SiC (No. 186), 4H polytype, pure shear stress on the (10-11) plane in the [-12-10] direction
functional: r2SCAN meta-GGA
remark: not checked against measurements
engineering shear strain at the peak stress: 31.5 %

InGaZnO₄ in a low-density amorphous state at 5.53 g/cm³, O atom (bonded to 2 In and 2 Ga at 1.89 to 2.30 Å), pristine structure from quench run 7
functional: r2SCAN with semicore states
remark: such values missed their lab check; a learned potential made the glass
quadrupole coupling C_Q of ¹⁷O: 3.22 MHz

AlN (No. 186), ordered Ga-for-Al substitution (1 per 2 Al sites), B4 parent lattice, cell formula AlGaN₂, cell symmetry P3m1, total charge 0, complete (0001) planes of Ga, [0001] tensile test under uniaxial stress conditions
functional: r2SCAN meta-GGA
transverse strain (perpendicular to the load and to [2-1-10], at 15% tensile strain): -1.2 %
transverse strain (perpendicular to the load and to [2-1-10], at 16.2% tensile strain): -1.1 %
transverse strain (perpendicular to the load and to [2-1-10], at 17.5% tensile strain): -1.0 %

clean (110) facet of W, reaction HfCp(NMe2)3 → Hf(C5H5)(NMe2)2* + NMe2* (HfCp(NMe2)3 = (cyclopentadienyl)tris(dimethylamido)hafnium) at a full inhibitor layer of diethyl sulfide (bound by Et2S → C2H5S* + C2H5*; 2.7 per nm²), cell footprint 1.48 nm²
functional: rev-vdW-DF2//r2SCAN+rVV10
remark: not checked against measurements; from a constrained structure, not a true saddle; the inhibitors move aside, over an unknown barrier
transition-state energy (relative to the separated reactants): 2.10 eV
activation barrier (from the adsorbed state): 2.73 eV
shift of the transition-state energy by the inhibitor (inhibited less uninhibited surface, each at its best site): 4.48 eV

gas-phase dissociative electron attachment e⁻ + RhCp(PMe3) → Rh(PMe3) + Cp⁻
functional: ωB97M-V//ωB97X-D3(BJ)
remark: not checked against measurements; a ground state's spin is unsure
thermochemical threshold energy at 0 K: 1.11 eV

GaF3(01-12) at its fivefold site, ligand transfer F* + AlCl(CH3)2 → Cl* + AlF(CH3)2, which hands Cl to a top Ga atom (originally bonded to 5 F), 2.01 nm² cell
functional: r2SCAN+rVV10
remark: not checked against measurements
adsorption energy before reaction (negative if bound): -2.33 eV

p(2×2)-reconstructed clean Ge(100) with buckled dimers, one impact of a neutral 25 eV Ar atom, incident along the normal, on a line that passes 0.78 Å from Ge 3.0 Å below the top and 1.28 Å from Ge 4.4 Å below the top, slab at 0 K, depths below the host's highest atom, negative above it
functional: r2SCAN molecular dynamics
remark: one trajectory, not a mean
kinetic energy of the projectile (at 39.1 fs): 10.50 eV
kinetic energy of the projectile (at 40.9 fs): 8.89 eV
kinetic energy of the projectile (at 58.5 fs): 9.21 eV
kinetic energy of the projectile (at 102.2 fs): 5.64 eV
kinetic energy of the projectile (at 138.3 fs): 6.40 eV
kinetic energy of the projectile (at 161.5 fs): 6.50 eV

amorphous Al2O3 with 7.2 OH per nm², reaction Ru(tmm)(CO)3 → Ru(tmm)(CO)2* + CO (Ru(tmm)(CO)3 = tricarbonyl(trimethylenemethane)ruthenium) at a full inhibitor layer of ethanol (bound by EtOH + OH* → C2H5O* + H2O; 5.4 per nm²), less one molecule per cell,, 1.11 nm² cell, gas at 10 Pa
functional: transition-state theory on r2SCAN+rVV10
remark: not checked against measurements; a product has no bond to the surface, and might desorb; no saddle was found; one patch of a glass that a learned potential made; the products lie above the transition state; the slab has a lower form; with estimated vibrations
log10 of the net rate per site in s⁻¹, ignoring competing reactions (150 °C): -22.5
log10 of the net rate per site in s⁻¹, ignoring competing reactions (250 °C): -18.1
log10 of the net rate per site in s⁻¹, ignoring competing reactions (350 °C): -15.0

silanol-terminated SiO₂ (α-cristobalite, (101) face) with 4.9 single ≡Si–OH sites per nm², N atom (in C6H18N3Si; bonded to 2 C and Si; accepting an H bond from O) of the adsorbed product of the step O-H* + SiH(NMe2)3 → O-Si(NMe2)3* + H2, surface coverage 0.61 nm⁻²
functional: HSE06 ΔSCF on r2SCAN+rVV10 geometries
remark: its lab check passed, but had no case like this; the product may have lower forms
core-level N 1s binding energy (from the vacuum level of the adsorbate-free surface, calibrated to one measured line): 404.39 eV

reaction Mo((CH3)3CNH)((CH3)3CN)(NH2)* → Mo((CH3)3CN)2(NH2)* + H* on Mo/N-terminated β-Mo2N(001)
functional: harmonic transition-state theory on RPBE//rev-vdW-DF2
remark: the program warned about an electronic state; the barrier may be too low, as DFT didn't follow the whole path
log10 of the forward rate constant in s⁻¹ (200 °C): 8.1
log10 of the forward rate constant in s⁻¹ (300 °C): 9.2
log10 of the forward rate constant in s⁻¹ (400 °C): 9.9
log10 of the backward rate constant in s⁻¹ (300 °C, per site at unit coverages): 4.7

reaction NiCp(NO)* → Ni(NO)* + (Cp)* on Ni/Si-terminated NiSi(111)
functional: optB88-vdW//rev-vdW-DF2
remark: this method puts whole depositions too far uphill
reaction energy (each species adsorbed separately): -0.38 eV

Ru(0001) slab with an ordered (2×2) overlayer of O adatoms in threefold hcp positions (¼ monolayer), surface Ru atom (bonded to H, O and 9 Ru; 1.1 Å below the adsorbate-free surface's top heavy atom; one of 3 alike) beside reacted SiHMe3 (split into C3H9Si (on O) and H (on Ru)), surface coverage 0.99 nm⁻²
functional: r2SCAN+rVV10
remark: other products may be lower
bond length Ru-H: 1.89 Å
bond length Ru-O: 2.00 Å
shortest bond length Ru-Ru: 2.58 Å
longest bond length Ru-Ru: 2.83 Å

MoSi₂, crystal surface cut parallel to the (1 1 -1) plane, C11b structure, unreconstructed, vicinal to (110), second lowest-energy edge termination in PBEsol at midway chemical potentials, whose least coordinated atom is Si with 5 neighbours, stoichiometric
functional: LDA on rescaled PBEsol geometries
remark: not checked against measurements
surface energy: 2.74 J/m2

antipolar orthorhombic (Pbca) Hf0.5Zr0.5O2 with La on 6.25% of the cation sites and compensating vacancies on 1.56% of the O sites, clamped to the polar phase's (001) plane at +2% biaxial strain, in its own lowest orientation, one quasi-random Hf15Zr15La2O63 cell
functional: DFT (PBEsol)
remark: not checked against measurements
shortest edge of the pseudocubic cell: 4.961 Å
middle edge of the pseudocubic cell: 5.161 Å
longest edge of the pseudocubic cell: 5.377 Å

bare MgO(100), surface Mg atom (bonded to 3 O, and to F of the adsorbate; 0.6 Å above the adsorbate-free surface's top heavy atom) beside reacted F2 (split into 2 × F (on Mg)), coverage 0.71 per nm²
functional: r2SCAN on r2SCAN+rVV10 geometries
remark: other products may be lower
Bader charge of Mg (ground state): 1.70 e
Bader charge of Mg (with the core hole, counting its charge): 2.29 e

gas-phase dissociative ionization e⁻ + Al(OMe)2 → Al(OMe) + OCH3⁺ (rearranged) + 2 e⁻
functional: ωB97M-V//ωB97X-D3(BJ)
remark: not checked against measurements
thermochemical threshold energy at 0 K: 9.65 eV